First-principles data

Task: estimate the r2SCAN result for trigonal ScGe2SbTe5 (P3m1) (1 GPa).
Answer: computed band gap 0.33 eV

Q: What does B3LYP give for orthorhombic F (Cmce) (2 GPa)?
A: The computed band gap is 6.43 eV.

Q: What does HSE03 give for tetragonal Zn3Hg2S4Se (I-4m2)?
A: The computed band gap is 1.53 eV.

Q: What does SOGGA give for hexagonal ScP (P6_3/mmc) (initially wurtzite)?
A: The computed band gap is 0.00 eV.
Experimentally, ScP (Fm-3m) has a band gap of 1.1 eV.

Q: What does r2SCAN give for trigonal TaHfSe4 (P-3m1) (ε_biax = +1.5% in the (0001) plane, all other strains zero)?
A: The computed band gap is 0.00 eV.

Q: What does HSE06 give for cubic InPt4Ce (F-43m) ((001) in-plane biaxial strain of +1%)?
A: The computed band gap is 0.00 eV.
In experiments on unstrained InPt4Ce (cubic, F-43m), the band gap is 0 eV (a metal, no gap).

Q: What does RS-DDH give for monoclinic Si3TeO8 (C2)?
A: The computed band gap is 6.70 eV.

Task: estimate the PBEsol+DMFT result for KTlInTiCl6 (R3).
Answer: computed band gap 0.85 eV

Task: estimate the vdW-DF2 result for cubic ReCuPb2O6 (Fm-3m).
Answer: computed band gap 0.00 eV

Task: estimate the HSE06 result for tetragonal AuAgBa2Te2F2 (P-4m2).
Answer: computed band gap 1.81 eV

Q: What does HSEsol give for monoclinic In2Sc5N7 (C2/m) (C2/m ordered phase, 38% dissimilar pairs)?
A: The computed band gap is 1.86 eV.

Task: estimate the r2SCAN0 result for trigonal As2Se3 (P-3m1).
Answer: computed band gap 1.63 eV
As measured, As2Se3 (amorphous) has an optical gap of 1.76 eV (Tauc plot).